DFT results

formula & space group & system & theory & remark & result \\
\hline
NaAgCl$_2$ & P4/mmm, tetragonal & - & LDA & - & m$_e$* 0.28 m₀ \\
TaWTe$_4$ & P$\bar{6}$m2, hexagonal & Sb dopant on a Te site (next to 3 Ta), 6.25% Sb & revTPSS & doubtful: the average over energy may be far from the value at the Fermi level itself, and can even change the other way & DOS near E$_F$ (about ±0.4 eV) 0.468 states/eV per atom \\
RbHgF3 & Pm-3m & - & SevenNet-0 (machine-learned potential) & - & bulk modulus B 45 GPa \\
rock-salt potassium fluoride (110) & - & 15.0 Å film & PBEsol & - & surface formation energy 0.42 J/m^2 \\
MgZn$_2$Te$_3$ (100) & Imm2, orthorhombic & 4.4 Å film & LDA & - & conduction band minimum below the vacuum level 3.30 eV \\
K3ZnH5 & I4/mcm & neutral Zn vacancy, 36-atom cell & PBE & - & net spin magnetic moment per cell 2 Bohr magnetons; maximum spin magnetic moment on a single atom 0.211 Bohr magnetons \\
β-titanous chloride & - & Ru dopant on a Ti site, 1 in 6 & PBE & doubtful & DOS near E$_F$ (about ±0.4 eV) 0.494 states/eV per atom \\
NaAgH$_2$F$_4$ (010) & C2/m, monoclinic & 8.8 Å film & PBEsol & - & slab thickness between the outermost nuclei 7.122 angstrom; minimum interatomic distance 1.095 angstrom \\
CoNiB & Ima2 & Fe substituting for Ni, 1 in 8 & r2SCAN & - & ΔE$_{sub}$ -0.22 eV \\
InBi (indium monobismuthide) & P4/nmm, tetragonal & Sn dopant on a Bi site, 25% Sn & PBEsol & - & lattice parameter a 4.877 angstrom; cell length c 4.744 angstrom; mean distance between the dopant and its 4 nearest neighbours 3.207 angstrom; change in cell volume per atom -3.436 % \\
AuBe5-type LuCu$_5$ & - & neutral Cu on the Lu site, 24-atom cell, Lu-rich & r2SCAN & - & defect formation enthalpy ΔH$_f$ 2.64 eV \\
SnSi$_2$Ge$_3$ & P1, triclinic & In dopant on a Sn site (site 2 of 2), 1 in 4 & optB88-vdW & - & calculated gap between the highest occupied and lowest unoccupied levels 0.000 eV \\
PdPtCd$_4$Zn$_2$ & Pmm2, orthorhombic & neutral vacant Cd site (site 1 of 4), 32-atom cell & PBE & - & DOS near E$_F$ (about ±0.4 eV) 0.348 states/eV per atom \\
Ti2CoCu & P21/m & (010) surface, 7.5 Å film & LDA & - & DOS near E$_F$ (about ±0.2 eV) 1.036 states/eV per atom \\
MgHgS2 & R3m & - & GLLB-SC & - & m$_e$* 0.16 m₀ \\
InGa$_2$Al$_2$Sb$_4$As & Cm, monoclinic & - & LDA & - & atomic volume 27.9 Å^3/atom \\
CaSb$_2$ (calcium diantimonide) & Cmcm, orthorhombic & (100) slab, 4.6 Å film & PBE & - & ionization potential (IP) 3.92 eV \\
TaNb$_3$N$_4$ & P$\bar{6}$m2, hexagonal & neutral H interstitial, 24-atom cell & PBE & - & DOS near E$_F$ (about ±0.4 eV) 0.096 states/eV per atom \\
Ti$_2$VC$_3$ & Immm, orthorhombic & - & r2SCAN & doubtful: it includes the strain energy of another functional's geometry & formation enthalpy -0.89 eV per atom \\
Zn$_3$SSe$_2$ (100) & Cmc2$_1$, orthorhombic & 17.6 Å film & revPBE & - & ionization potential (IP) 5.71 eV \\
MoTaS$_4$ & P$\bar{6}$m2, hexagonal & Sb dopant on a S site (next to 3 Ta), 1 in 16 & PBE & - & DOS near E$_F$ (about ±0.4 eV) 0.308 states/eV per atom \\
Li2HCl & R-3m & (11-20) surface, 15.0 Å film & r2SCAN & - & conduction band minimum below the vacuum level 1.43 eV \\
monoclinic Te4TiZn & P2/m & neutral Te vacancy defect (4-fold site), 24-atom cell, from the pure elements & PET-OMAD-S (machine-learned potential) & - & defect formation enthalpy ΔH$_f$ 0.97 eV \\
CsNiCl$_3$ (caesium nickel chloride) & P6$_3$/mmc, hexagonal & - & optB88-vdW & doubtful: it includes the strain energy of another functional's geometry & formation enthalpy -1.47 eV per atom \\
NbRu2Al & Fm-3m & - & PBEsol & - & DOS near E$_F$ (about ±0.4 eV) 0.118 states/eV per atom \\
WMoSi$_4$ (110) & Cmme, orthorhombic & 3.9 Å film & r2SCAN & doubtful: it includes the strain energy of another functional's geometry & surface formation energy 2.58 J/m^2 \\
MgBeO2 & P3m1 & (11-20) surface, 4.5 Å film & PBE & doubtful: it includes the strain energy of another functional's geometry & surface formation energy 0.80 J/m^2 \\
TiPtSe$_3$Te & - & P dopant on a Te site in a sheet, 1 in 6 & PBEsol & - & DOS near E$_F$ (about ±0.4 eV) 0.242 states/eV per atom \\
GaAlAs2 & Pmc21 & (010) surface, 20.8 Å film & MS2 & - & ionization potential (IP) 5.27 eV \\
InAl$_3$As$_2$Sb$_2$ & Pm, monoclinic & - & LDA & - & calculated energy band gap 0.69 eV \\
InGaN$_2$ & P$\bar{4}$m2, tetragonal & - & PBEsol & - & lattice parameter a 3.336 angstrom; cell length c 4.784 angstrom \\
C40 chromium disilicide (0001) & - & 6.4 Å film & SevenNet-0 (machine-learned potential) & - & surface formation energy 1.70 J/m^2 \\